crystal & symmetry & method & result & observed \\
\hline
SnCuLaSe₂S & Cmcm, #63 & DFT-r2SCAN & DOS-weighted average of E − E_VBM over occupied Sn 5s states -5.89 eV; tin 5p occupation number per atom 1.5; selenium 4p occupation number per atom 4.6; DOS-weighted average of E − E_VBM over occupied Se 4p states -2.62 eV; sulfur 3p occupation number per atom 4.8; DOS-weighted average of E − E_VBM over occupied S 3p states -2.98 eV & - \\
CaAl₂O₇B₂ & R3̄c, #167 & DFT-r2SCAN & electric field gradient V_zz at Ca -2.20 ×10²¹ V/m²; (V_xx − V_yy)/V_zz at the Ca site 0.00; magnitude of C_Q(Ca) 2.18 MHz; highest NQR transition frequency for Ca 0.466 MHz; electric field gradient V_zz at Al -3.12 ×10²¹ V/m²; (V_xx − V_yy)/V_zz at the Al site 0.00 & - \\
La-Cu-In compound La₃Cu₂In₇ & Cmmm, #65 & DFT-r2SCAN & imaginary part of the interband dielectric function at 3 eV 11; imaginary part of the interband dielectric function at 5 eV 8.9 & - \\
Sr-Sc-In compound SrSc₂In₂ & P4/mbm, #127 & DFT-r2SCAN & average volume per atom 26.2 Å³ per atom & - \\
NaKGeO₃ & Pna2₁, #33 & DFT-r2SCAN & valence-band separation E_v1 − E_v2 0.00 eV & - \\
Ni-Sn compound Ni₇Sn & P6̄m2, #187 & DFT-r2SCAN & net magnetic moment μ 0.46 Bohr magnetons per atom & - \\
A-site-ordered perovskite calcium copper ruthenate & - & DFT-r2SCAN & net magnetic moment μ 0.25 Bohr magnetons per atom & - \\
barium ruthenium zinc phosphide (BaRuZnP) & P4/nmm, #129 & DFT-r2SCAN & electric field gradient V_zz at Ba -14.7 ×10²¹ V/m²; (V_xx − V_yy)/V_zz at the Ba site 0.00; magnitude of C_Q(Ba) 83.7 MHz; highest NQR transition frequency for Ba 41.9 MHz; electric field gradient V_zz at Ru 6.04 ×10²¹ V/m²; (V_xx − V_yy)/V_zz at the Ru site 0.00 & - \\
TlBrCl₄ & C2/c, #15 & r²SCAN+rVV10 & electric field gradient V_zz at Tl -5.72 ×10²¹ V/m²; (V_xx − V_yy)/V_zz at the Tl site 0.18; electric field gradient V_zz at Br 129 ×10²¹ V/m²; (V_xx − V_yy)/V_zz at the Br site 0.01; magnitude of C_Q(Br) 960 MHz; highest NQR transition frequency for Br 480 MHz & - \\
C12H12N2O2S2 & P-1 & r²SCAN+rVV10 & ⟨q_Bader⟩(C) 0.31 e; ⟨q_Bader⟩(H) 0.07 e; ⟨q_Bader⟩(O) -1.20 e; ⟨q_Bader⟩(N) -1.29 e; ⟨q_Bader⟩(S) 0.20 e & - \\
K3Ce2EuO6 & C2/m & r²SCAN+U & site-resolved magnetic moment (Ce) 0.71 μ_B; site-resolved magnetic moment (Eu) 6.36 μ_B & - \\
wallisite CuPbTlAs₂S₅ & - & DFT-r2SCAN & electric field gradient V_zz at Tl -11.2 ×10²¹ V/m²; (V_xx − V_yy)/V_zz at the Tl site 0.94; electric field gradient V_zz at Pb -10.5 ×10²¹ V/m²; (V_xx − V_yy)/V_zz at the Pb site 0.93; electric field gradient V_zz at Cu 7.38 ×10²¹ V/m²; (V_xx − V_yy)/V_zz at the Cu site 0.26 & - \\
half-Heusler PtGdSb & - & DFT-r2SCAN & C11 173 GPa; C12 70.3 GPa; C44 46.9 GPa & - \\
Ca-Pd-In compound CaPd₂In₅ & Immm, #71 & DFT-r2SCAN & average volume per atom 22.9 Å³ per atom & - \\
Fe-Zn compound Fe₃Zn₄ & I4/mmm, #139 & DFT-r2SCAN & real part of the dielectric constant at a wavelength of 633 nm -7.2; imaginary dielectric function ε_2(633 nm) 15 & - \\
Cu3In2GaSe6 & C2 & DFT-r2SCAN & shear modulus of elasticity 25.9 GPa; Young's modulus 68.4 GPa; lateral contraction ratio ν 0.32; density 5.65 g/cm^3; bulk modulus 63.8 GPa; A_U 0.89 & - \\
La8Ir4Au & R-3m & DFT-r2SCAN & formation enthalpy -0.73 eV per atom & - \\
C₂₂H₃₂CoN₂O₁₀ & P1, #1 & r²SCAN+rVV10 & ⟨q_Bader⟩(N) -1.10 e; ⟨q_Bader⟩(H) 0.20 e; ⟨q_Bader⟩(Co) 1.36 e; ⟨q_Bader⟩(C) 0.32 e; ⟨q_Bader⟩(O) -1.25 e & - \\
Ba-Pd-Cu-Ga compound BaPdCuGa₂ & P4/nmm, #129 & DFT-r2SCAN & partial DOS of Ba 5d states at E_F per eV and Ba atom 0.45; partial DOS of Pd 4d states at E_F per eV and Pd atom 0.28; partial DOS of Cu 3d states at E_F per eV and Cu atom 0.10; partial DOS of Ga 4s states at E_F per eV and Ga atom 0.054; partial DOS of Ga 4p states at E_F per eV and Ga atom 0.58 & - \\
lithium technetium fluoride (LiTcF₆) & Fm3̄m, #225 & DFT-r2SCAN & dE_g/dP -34.4 meV/GPa; calculated change in band gap per unit volumetric strain 1.21 eV; calculated direct-gap volume deformation potential a_V 0.31 eV; logarithmic volume derivative of the magnetic moment 0.01; bulk modulus 35.3 GPa & - \\
Sr₂Sb₂O₂Te₃ & C2/m, #12 & r²SCAN+rVV10 & calculated lowest direct bandgap 0.77 eV; calculated E_g (with SOC) 0.31 eV & - \\
Ca-Sc-Zn compound Ca₂ScZn₃ & Cmmm, #65 & DFT-r2SCAN & imaginary part of the interband dielectric function at 0.5 eV 45; imaginary part of the interband dielectric function at 0.75 eV 24; imaginary part of the interband dielectric function at 1 eV 26; imaginary part of the interband dielectric function at 1.25 eV 18; imaginary part of the interband dielectric function at 1.5 eV 14; imaginary part of the interband dielectric function at 2 eV 11 & - \\
Mg-Pd-Cu compound Mg₂Pd₄Cu₃ & C2/m, #12 & DFT-r2SCAN & mean Mg Bader volume 5.2 Å³; mean Pd Bader volume 19.1 Å³; mean Cu Bader volume 13.4 Å³ & - \\
zinc gold fluoride (ZnAu₂F₁₂) & C2/c, #15 & DFT-r2SCAN & C46 0.6 GPa & - \\
Mn5V2O8(OH)4 & C2/m & r²SCAN+U & maximum local spin magnetic moment μ_spin within a sphere 4.23 μ_B & - \\
Hf-Ir-Cu compound HfIr₂Cu & P4/mmm, #123 & DFT-r2SCAN & imaginary part of the interband dielectric function at 3 eV 24; imaginary part of the interband dielectric function at 5 eV 12 & - \\
palladium titanium telluride (PdTiTe₂) & P2₁/c, #14 & r²SCAN+rVV10 & DOS(E_F) 0.10 per eV per atom & - \\
La3Ni2Sn4 & C2/m & DFT-r2SCAN & reflectance at 450 nm 43 %; reflectance at 550 nm 43 %; reflectance at 633 nm 44 %; reflectance at 650 nm 44 % & - \\
Bi₃PSe₃ & P2₁/m, #11 & r²SCAN+rVV10 shifted to the HSE06 gap & calculated absorption threshold measured from the band-gap energy 0.07 eV; threshold energy for direct absorption of 10 per micrometer 1.20 eV; absorption coefficient at 589 nm from direct transitions 73 per μm; ideal solar cell efficiency for a 0.5 μm thick absorber with direct absorption only 26.7 % & - \\
La₂Si₃O₉ & P6₃/m, #176 & r²SCAN+SOC & valence-band spin splitting Δ_v 0.00 meV; valence-band spin-splitting coefficient α 0.00 eV Å; spin-splitting energy ΔE (CB) 0.00 meV; linear spin-splitting coefficient of the conduction band 0.00 eV Å & - \\
dysprosium(III) oxide (Dy₂O₃) & P3̄m1, #164 & DFT-r2SCAN & Pugh's ratio B/G 2.89; longitudinal acoustic velocity 5.00 km/s; S-wave velocity V_S 2.43 km/s; v_m 2.74 km/s; Debye temperature 342 K; κ_ph,min 0.97 W m⁻¹ K⁻¹ & Dy2O3 (Mn2O3 type, Ia-3): longitudinal speed of sound 5.382 km/s (polycrystal, 298 K, resonance), transverse speed of sound 2.809 km/s (polycrystal, 298 K, resonance), Debye temperature 377.9 K (polycrystal, 298 K, from elastic constants) \\
hydronium nitrate ((H₃O)NO₃) & Pna2₁, #33 & r²SCAN+rVV10 & energy above the convex hull 0.0 meV atom⁻¹; E_coh 3.64 eV per atom; density 1.94 g/cm^3 & density 1.764 g/cm³ (solid, 194 K) \\